Calculated properties

Crystal & Symmetry & System & Method & Remark & Result \\
\hline
hydroxylated α-Al2O3(0001), with 15.3 bridging OH per nm² & - & band of the O-H stretch of weakly hydrogen-bonded OH bonded to two Al (the lower in wavenumber of 2 such; one mode per cell) at the reacting site before the step O-SiMe3* + ZnEt2 → O-ZnEt* + SiMe3Et (earlier: SiMe3(NMe2) binds at O-H and loses NMe2 as HNMe2), 1.4 nm² cell & r2SCAN+rVV10 & - & mean bond distance of the stretching bonds 0.957 Å; bond-projected interatomic force constant in Cartesian coordinates 50.4 eV/Å²; hydrogen-bonded H···C separation 2.28 Å \\
zinc(II) oxide & P63mc & Cu replacing Zn at a screw-type threading dislocation with a c-type Burgers vector, Burgers vector [0001], line along [0001], lowest core structure found, one defect per 10.4 Å of line & r2SCAN & - & nearest-neighbor distance of Cu in bulk, q = 0 1.89 Å; Lowdin charge of Cu, bulk defect in charge state 0 1.22 e; Hirshfeld moment on the Cu atom in the bulk crystal (q = 0) 0.70 μ_B; relaxation volume in the bulk, charge state 0 -0.3 Å^3 \\
CH3CH2CH3 adsorbed on Al-terminated Ni2Al3(10-11) & - & - & detailed balance with unit sticking on optB88-vdW//rev-vdW-DF2 & the same calculation in rev-vdW-DF2 missed its lab check on binding energies & log10 of the desorption rate constant in s⁻¹ at 200 °C 11.2; log10 of the desorption rate constant in s⁻¹ at 300 °C 11.8; log10 of the desorption rate constant in s⁻¹ at 400 °C 12.1 \\
ordered Hf0.5Zr0.5O2 & Pc & W–H complex (W_Hf–H_i), net spin 1 μB at charge 0 and 2 μB at charge -1, in a metastable form at charge 0 & HISS & this method missed its lab check & trap level Et − Ev (0/−) 4.43 eV; trap depth Ec − Et (0/−) 2.06 eV \\